Simulation summary

zinc-blende GaAs, Cr incorporated on the Ga sublattice, charge 0, spin 3/2, about C3v symmetry, nucleus: As with 3 Ga at 2.44 to 2.47 Å and 1 Cr at 2.46 Å, 2.46 Å from the atom with the most spin, mean of 3 alike / DD-PBE0 on HSE06 geometries (remark: the isotropic part lacks core polarization) / isotropic ⁷⁵As hyperfine coupling a -35.2 MHz / axial ⁷⁵As hyperfine coupling b (A∥ = a + 2b) -13.4 MHz